Computed values

trigonal Hf$_{3}$PtS$_{3}$Se$_{5}$ [P3m1], ε$_{biax}$ = -1% in the (0001) plane / r²SCAN+rVV10 / E(ε) − E(0) 2.509 meV/atom / avg. in-plane stress (+ = tension) -1.756 GPa
zinc-blende HgTe, ε$_{biax}$ = +1.5% in the (110) plane / r²SCAN / E(ε) − E(0) 3.101 meV/atom / avg. in-plane stress (+ = tension) 0.951 GPa
rhombohedral MgS$_{2}$O$_{6}$ [R3] / rVV10 / K$_{0}$ 19 GPa
trigonal Nb$_{3}$Sn$_{2}$S$_{5}$Se$_{5}$ [P3m1] / rVV10 / lowest zone-center optical phonon frequency (negative if imaginary) 15.21 cm⁻¹
cubic Ni$_{3}$Zn [Pm$\bar{3}$m], in the Ni$_{3}$Al lattice / OFR2 / DOS within ~0.2 eV of E$_{F}$ 0.842 states/eV per atom / average v$_{F}$ 2.883 10⁵ m/s / spin polarisation near the Fermi level -44.85 % / maximum site-projected spin moment 0.446 Bohr magnetons
FeB-type TiSi, ε$_{biax}$ = -0.8% in the (100) plane / PBEsol+DMFT / computed band gap 0.00 eV; vs measured: unstrained TiSi (Pnma): band gap = 0 eV (metallic, no gap)
hexagonal Nb$_{3}$Ti$_{3}$Ge$_{2}$Si [P$\bar{6}$2m] / PBEsol / elastic constant C$_{33}$ 254.0 GPa / elastic constant C$_{44}$ 108.0 GPa / Poisson's ratio from the Hill-averaged bulk and shear moduli 0.282 / aggregate compressional wave velocity V$_{P}$ 6.528 km s⁻¹ / S-wave velocity of the polycrystalline material 3.594 km s⁻¹ / elastic Debye temperature θ$_{D}$ 474.5 K
Y4AsP2Se [P2/m], -0.75% biaxial strain in the (001) plane / PBEsol / V/N 22.5 Å³/atom
rhombohedral Ca$_{2}$BiBr [R$\bar{3}$m], uniaxially strained by +1% along [0001] / PET-OMat-S (machine-learned potential) / V/N 34.0 Å³/atom
monoclinic KMgCuS$_{2}$ [P2/c] / SevenNet-0 (machine-learned potential) / V/N 24.1 Å³/atom
monoclinic Li$_{4}$AgAu$_{3}$S$_{4}$ [C2/m] / r²SCAN / lowest zone-center optical phonon frequency (negative if imaginary) 20.36 cm⁻¹
Hf2V2C3N [Pmmm], on the lattice of Hf2Ta2C3N / LDA / DOS within ~0.2 eV of E$_{F}$ 0.417 states/eV per atom
Cd2OS [P3m1] / r²SCAN / computed band gap 0.00 eV
Ba3CaMg2 [P4/mmm] / HISS+SOC / computed band gap 0.00 eV
WVRh6 [P-6m2] / r²SCAN+SOC / V/N 13.7 Å³/atom
BaCu2 [P6/mmm], on the lattice of BaAu2 / LDA / DOS within ~0.2 eV of E$_{F}$ 0.373 states/eV per atom / average v$_{F}$ 5.554 10⁵ m/s
Ba3SSe2 [Immm] / LDA (remark: doubtful) / effective mass of electrons 0.38 m₀
In2Ga4P3Sb3 [P3m1] / PBEsol / formation energy -0.17 eV per atom
monoclinic MoSSe [Cm] / CHGNet 0.3.0+D3(BJ) (machine-learned potential) / lowest zone-center optical phonon frequency (negative if imaginary) 113.5 cm⁻¹
orthorhombic BaY [Cmmm] / WC / lowest zone-center optical phonon frequency (negative if imaginary) -37.02 cm⁻¹
tetragonal ordered Ge$_{0.5}$Si$_{0.5}$O$_{2}$ [I4$_{1}$md] / GW (G0W0 from r²SCAN) / computed band gap 6.09 eV
orthorhombic Ba$_{3}$Zn$_{2}$O$_{5}$ [Immm] / HISS / effective mass of electrons 0.66 m₀
orthorhombic Ti$_{4}$Mo$_{3}$Pt [Pmmm] / r²SCAN / DOS within ~0.2 eV of E$_{F}$ 1.021 states/eV per atom
rhombohedral K$_{5}$H$_{4}$F [R$\bar{3}$m], [0001], [11$\bar{2}$0] shear strain component = +2.4% / HSE06 (remark: without LO-TO splitting) / ω$_{max}$(Γ) 804 cm⁻¹
monoclinic PbSn$_{5}$Se$_{6}$ [C2/m] / LDA / V/N 26.0 Å³/atom
tetragonal MgTiZn [P4/nmm] / LDA / DOS within ~0.2 eV of E$_{F}$ 0.702 states/eV per atom
rhombohedral Sr$_{3}$CaRh$_{6}$Zn$_{2}$ [R3m] / PET-OMat-S (machine-learned potential) / S-wave velocity of the polycrystalline material 2.153 km s⁻¹ / elastic Debye temperature θ$_{D}$ 267.7 K
monoclinic MgSnO$_{3}$ [P2$_{1}$/m] / r²SCAN / formation energy -2.24 eV per atom
stannite-type Cu$_{2}$CdSiTe$_{4}$, ε$_{biax}$ = +1.5% in the (001) plane / HSE06 / computed direct gap E$_{g}$,dir 1.159 eV / E(ε) − E(0) 2.472 meV/atom / avg. in-plane stress (+ = tension) 0.917 GPa
La2PdSi3 [Pmm2], +2% biaxial strain in the (001) plane / PET-MAD-S 1.6 (machine-learned potential) / lowest zone-center optical phonon frequency (negative if imaginary) 73.95 cm⁻¹
tetragonal MgTiCu$_{4}$In$_{2}$ [P4/mmm] / r²SCAN / formation energy -0.13 eV per atom
tetragonal CoNiTe$_{2}$O$_{2}$ [P4mm] / PBEsol / computed band gap 0.00 eV